intermetallic Mg₃Al [Pm3̄m, no. 221]
functional: MS0
volume per atom: 21 Å³ per atom